{"compound": "rutile TiO2", "space_group": "P42/mnm", "method": "MACE-MPA-0 (machine-learned potential)", "lowest optical phonon at the zone centre (negative if imaginary) [cm⁻¹]": -111.6}
{"compound": "AgBr", "system": "sheet, on the lattice of AgI", "method": "HSE06 hybrid DFT", "computed smallest direct gap [eV]": 3.095}